DFT results

Q: What does r²SCAN+SOC give for Si substituting for C in Ti3AlC (Pm-3m) (1 in 8)?
A: The density of states within about 0.4 eV of the Fermi level is 0.690 states/eV per atom.

Task: estimate the mTASK result for Pb_Ga (12-fold site) in Sc₃PdGa₅ (P6̄2m) (20% Pb-doped).
Answer: density of states within about 0.4 eV of the Fermi level 0.358 states/eV per atom

Task: estimate the SG4 result for Sr4PtAg (P4/mmm).
Answer: density of states within about 0.4 eV of the Fermi level 0.632 states/eV per atom

Task: estimate the SOGGA result for VCoGe (Pnma).
Answer: density of states within about 0.4 eV of the Fermi level 0.909 states/eV per atom

Task: estimate the DFT-LDA result for Ge₇C (Pmm2).
Answer: density of states within about 0.4 eV of the Fermi level 0.070 states/eV per atom

Task: estimate the r²SCAN+D3(BJ) result for TiMoSe₄ (C2/m).
Answer: density of states within about 0.4 eV of the Fermi level 0.547 states/eV per atom

Q: What does SOGGA give for Cu_Ni (site 2 of 7) in PdNi₇Ge₄ (Pm) (site fraction 1/14)?
A: The density of states within about 0.4 eV of the Fermi level is 0.461 states/eV per atom.

Task: estimate the DFT (PBEsol) result for a neutral Zr vacancy (next to 3 C and 3 N) in Hf3Zr2C2N3 (Cm) (30-atom cell).
Answer: density of states within about 0.4 eV of the Fermi level 0.211 states/eV per atom

Task: estimate the optB88-vdW result for a neutral Mg-on-Sr antisite (next to 12 Ag, 3 Mg and 1 Sr) in Sr3MgAg8 (Cm) (36-atom cell).
Answer: density of states within about 0.4 eV of the Fermi level 0.471 states/eV per atom

Q: What does r²SCAN+SOC give for P_Ge (site 4 of 8) in ordered Sn₀.₁₈₇₅Si₀.₃₁₂₅Ge₀.₅ (R3m) (4.17% P-doped)?
A: The density of states within about 0.4 eV of the Fermi level is 0.138 states/eV per atom.

Task: estimate the DFT (r2SCAN) result for Sc₂PdPt₈Bi (I4/mmm) (pair in the middle configuration).
Answer: density of states within about 0.4 eV of the Fermi level 0.495 states/eV per atom and interaction energy of the pair (negative for attraction) 0.006 eV

Q: What does MS0 give for a neutral Mo-on-Hf antisite in HfMoFe4 (F-43m) (24-atom cell) (remark: doubtful)?
A: The density of states within about 0.4 eV of the Fermi level is 0.852 states/eV per atom, the spin polarisation near the Fermi level is -0.60 %, the net spin moment of the cell is 23.89 μB and the largest spin moment on one atom is 1.956 μB.

Q: What does HISS give for Ca₂Ir₅B₄ (Fmmm)?
A: The density of states within about 0.4 eV of the Fermi level is 0.226 states/eV per atom.

Q: What does DFT (PBEsol) give for Zr_Sc in Sc₂Ru₃Ni (R3̄m) (site fraction 1/8)?
A: The density of states within about 0.4 eV of the Fermi level is 0.867 states/eV per atom.

Task: estimate the vdW-DF-cx result for Br_S (site 2 of 3) in PtTa₂S₆ (C2/m) (site fraction 1/18).
Answer: density of states within about 0.4 eV of the Fermi level 0.148 states/eV per atom

Q: What does DFT (r2SCAN) give for neutral Co_Ni in TaCo₂Ni (P4/mmm) (32-atom host supercell)?
A: The density of states within about 0.4 eV of the Fermi level is 0.361 states/eV per atom, the spin polarisation near the Fermi level is -66.65 %, the net spin moment of the cell is 7.934 μB and the largest spin moment on one atom is 0.691 μB.